Computed values

Task: estimate the r²SCAN result for aluminum-site palladium (Pd$_\text{Al}$) in YAl$_3$N$_4$ (Cm) (chemically ordered alloy, 2a site, 4 N neighbors, mean bond length 1.95 Å).
Answer: Bader charge on Pd for defect charge state q = +3 0.45 e, Bader charge on Pd for defect charge state q = +2 0.35 e, Bader charge on Pd for defect charge state q = 0 0.61 e, Bader charge on Pd for defect charge state q = -2 0.10 e and Bader charge on Pd for defect charge state q = -3 -0.36 e

Q: What does GGA-PBEsol give for perovskite-type SrZrO$_3$ in which germanium replaces 1 of the zirconium atoms in 8 formula units (fully relaxed, space group P-1, pseudocubic a ≤ b ≤ c, single-domain response at constant strain, 0 K) (remark: the same calculation in r2SCAN+rVV10 missed its lab check)?
A: The smallest principal value of the zero-frequency dielectric tensor is 34.2, the second-largest principal static dielectric constant is 35.1 and the largest eigenvalue of the static dielectric tensor is 53.5.

Task: estimate the PBEsol on r2SCAN geometries result for P on Hf's site in amorphous Hf41Si11N48 (mean over sites) (remark: not checked against measurements; a learned potential made the glass).
Answer: E$_{sub}$ (vs. bulk P and bulk Hf) 2.99 eV

Q: What does PBEsol ΔSCF on r2SCAN+rVV10 geometries give for an O atom (bonded to C, and to W of the surface) of intact adsorbed W(CO)6 on bare W(110) (coverage 0.88 per nm²) (remark: its lab check passed, but had no case like this; partly dissociated, with a bond stretched by over 18%; at best metastable, as a reacted form is lower)?
A: The O 1s BE (vs. E$_F$, one-point calibration to experiment) is 531.21 eV.

Task: estimate the r²SCAN result for brittle cleavage on a (111) plane containing an interstitial helium layer in iridium (Fm-3m) (3.91 He atoms/nm² (1 per 4 primitive surface cells), charge-neutral supercell, cleaved between atomic layers 2.22 Å apart, He on the relaxed cleavage surface).
Answer: workfunction (of the face with He) 5.49 eV

Q: What does DD-PBE0 on HSE06 geometries give for hafnium-site platinum (Pt$_\text{Hf}$) in HZO (Pc) (polar orthorhombic phase, Hf and Zr in alternate (001) planes, charge +1, spin 1/2, about C1 symmetry, nucleus: Zr with 7 O at 2.01 to 2.38 Å, 2.38 Å from the atom with the most spin) (remark: not checked against measurements)?
A: The ⁹¹Zr quadrupole coupling constant C$_Q$ is -46.6 MHz.

Task: estimate the ωB97X-D3(BJ) result for the reactant complex of the gas-phase ligand exchange Cu(iPr-amd) + BCl3 → CuCl + BCl2N(C(CH3)(NCH(CH3)2))(CH(CH3)2) (singlet; iPr-amd: N,N'-diisopropylacetamidinate).
Answer: B-N bond distance (bond that forms during the reaction) 3.30 angstrom and Mayer bond order for the boron–nitrogen bond established in the course of the reaction 0.06

Task: estimate the ωB97M-V/C-PCM//B3LYP-D4 result for the SiF$_3$-N(SiH$_3$)$_2$ + H2O reaction in aqueous solution (Si–N cleavage, silicon nitride cluster model) (associative route in pure H₂O, 6 explicit waters in addition to the reactants) (remark: this method missed its lab check; the vibrations don't confirm a saddle).
Answer: relative Gibbs energy of TS1 (Si-O formation, 25 °C, separated reactants taken as zero) 36.3 kJ mol⁻¹

Q: What does r2SCAN+rVV10 give for layered hexagonal ZnO, held flat, with Al substituted on 8.33% of cation sites and 4.17% of cation sites left vacant for charge compensation (cell and ions relaxed to zero stress, single Zn$_{42}$Al$_4$O$_{48}$ SQS cell)?
A: The unit-cell volume per cation site is 21.99 Å³ and the c/a axial ratio is 1.294.

Task: estimate the r2SCAN+rVV10 result for a surface Cu atom (bonded to H and 8 Cu, and to Si of the adsorbate; 0.1 Å above the adsorbate-free surface's top heavy atom; one of 3 alike) beside reacted SiH3(NiPr2) (split into C6H16NSi (on Cu) and H (on Cu)) on bare Cu(100) (coverage 0.99 per nm²) (remark: other products may be lower).
Answer: internuclear distance of the copper-hydrogen bond 1.65 angstrom, smallest bonded Cu–Cu distance 2.45 angstrom, maximum bond distance r$_{max}$(Cu–Cu) 2.72 angstrom and d(Cu–Si_ads) 2.39 angstrom

Q: What does PBEsol ΔSCF on r2SCAN geometries give for an indium–vacancy defect pair (In$_\text{Sn}$–V$_\text{O}$) in α-stannous oxide (charge +1, atom: In with 3 O at 2.28 to 2.41 Å, part of the defect) (remark: such values missed their lab check, which had only other elements)?
A: The In 3d BE shift referenced to the indium-on-tin defect with charge -1 is 0.54 eV.

Task: estimate the BEEF-vdW on rescaled rev-vdW-DF2 geometries result for outward diffusion of O at the Si-terminated C49-TiSi2(021) surface (axes a < c < b, 1.2 O atoms/nm², from its most stable site 2.37 to 4.73 Å deep to that up to 2.37 Å deep) (remark: not checked against measurements; the real surface would probably be partly covered by its own adatoms).
Answer: overall energy barrier without zero-point correction 0.42 eV